Calculated properties

## monoclinic InAl7N8 (space group Cm), cobalt interstitial (Co_i), ordered phase of the alloy
r2SCAN results
remark: a lower state may be missing
local magnetic moment on the Co atom in charge state +1, within its PAW sphere: 1.76 μB
local magnetic moment on the Co atom in charge state 0, within its PAW sphere: 0.92 μB